Computed values

1. ZrNiSi in P6_3mc, no. 186, (11-20)-oriented surface, 8.0 Å film: LDA calculated E_g 0.00 eV